Calculated properties

diamond(100)-2×1 with two H per surface dimer, one on each atom, etch step (*C)2(*CH)CH + H2O2(g) → (*C)2CH(OH) + *CH(OH) (H2O2 breaking the C-C dimer bond), 1.01 nm² surface cell by ωB97M-V//r2SCAN+rVV10 (remark: not checked against measurements) -> reaction energy from the separated reactants to the product -0.15 eV, reaction energy from the separated reactants to the product, at the best site found -0.57 eV
dissociation SiH4* → SiH3* + H* on the mixed Ni/Si-terminated NiSi(111) surface precovered with 1.9 dmap per nm², 1.54 nm² cell, dmap: 1-dimethylamino-2-propoxide by r2SCAN+rVV10//rev-vdW-DF2 (remark: not checked against measurements; an adsorbed state may be short-lived; the layer rearranges into a lower form than its reference; the layer has a lower arrangement that the search missed) -> reaction energy for separately adsorbed reactants and products -1.32 eV
bare wurtzite ZnO(10-10), reaction SiH2Cl2 → SiH2Cl* + Cl* (dissociative adsorption), 1.34 nm² cell by rev-vdW-DF2//r2SCAN+rVV10 (remark: not checked against measurements; the path is probably at a poor site) -> reaction energy relative to the separated reactants -2.19 eV
reaction Al(C2H5)* + H* → Al* + C2H6* on Al/Cu-terminated η2-CuAl(001) (axes b < c < a) by rev-vdW-DF2 (remark: this method puts whole depositions too far uphill) -> reaction energy for separately adsorbed reactants and products -0.15 eV
loss of one Cl atom from adsorbed RuCl2(CO)3 to the Al/Ru-terminated RuAl(110) surface, leaving RuCl(CO)3* and Cl* by RPBE//rev-vdW-DF2 (remark: this method puts whole depositions too far uphill) -> reaction energy for separately adsorbed reactants and products -0.50 eV
β-Si3N4(0001) with 6.0 OH and 6.0 NH per nm², etch step (*N)2(*NH)Si(OH) + HF(g) + NH3(g) → (*N)2SiF(OH)···*NH2 + NH3(g) (HF adding across the Si-N back bond (to *NH), with NH3 as the proton's relay), 1.50 nm² cell by HSE06-D3(BJ)//r2SCAN+rVV10 with a CCSD(T) cluster correction (remark: not checked against measurements; the surface is metastable, as it has a lower form) -> overall reaction energy (isolated reactants to isolated products) 0.53 eV, relative energy of the adsorbed product state (separated reactants = 0) -0.15 eV, desorption energy of the gas-phase product 0.68 eV
otherwise clean 2×1 surface of fully strained Si0.5Ge0.5(001) on Si, in-plane strain −2.0%, reaction Al(CH3)2* → AlCH3* + CH3* (decomposition of an adsorbed fragment; the group's CH3 moves to a surface Si atom that is three or more bonds from its site, and its Al atom bonds to a surface Si atom that is two bonds from its site) at the two atoms of one dimer (Si-Al(CH3)2 and Si-CH3), 2.36 nm² surface cell by r2SCAN+rVV10 (remark: not checked against measurements; a state with two lone dangling bonds may have a lower, spin-polarized form; one random arrangement of the alloy; the initial surface has a lower form; the surface rearranged as it relaxed) -> E_rxn -1.10 eV
NH3* → NH2* + H* on Ru(10-15) at a DMPD precoverage of 1.2 nm⁻², 1.69 nm² cell, dmpd: 2,4-dimethylpentadienyl by optB88-vdW//rev-vdW-DF2 (remark: not checked against measurements) -> reaction energy for separately adsorbed reactants and products -0.53 eV